Computed values

Within revTPSS, La2FeAlO6 (space group P4/mmm) (at 12 GPa) is found to have a volume per atom of 10.5 Å³/atom.